Simulation summary

With DFT-PBEsol, we obtain for a Re atom occupying a Sn lattice site in stannite CZTS (1 in every 5 substituted) (remark: doubtful) a calculated largest E_g near the Fermi energy of 0.206 eV.
Calculations on La₂Mg₅Si₃ (space group P4mm, tetragonal) with DFT-r2SCAN yield a cell parameter a of 4.370 Å, a c-axis lattice parameter of 11.90 Å, a density ρ of 3.533 g/cm3, an average nearest-neighbor distance of 2.750 Å and a mean La–neighbor distance (12 nearest neighbors) of 3.406 Å.